At the r2SCAN level, Ca5(AsO4)3Cl (P63) shows a density ρ of 3.61 g cm⁻³, an energy relative to the most stable decomposition products of -20 meV per atom and an atomisation energy per atom of 5.14 eV per atom.
According to r2SCAN, Ba2BiSbO6 (R-3) has a density ρ of 7.39 g cm⁻³, an energy relative to the most stable decomposition products of -42 meV per atom and an atomisation energy per atom of 4.81 eV per atom.